Computed values

Calculations on a 2D slab of Mo2S2SeTe (in-plane strain: +2.4%, biaxial) with HSE12s yield an optical absorption of the free-standing film at λ = 589 nm of 5.717 % and an optical absorption of the free-standing film at λ = 193 nm of 12.94 %.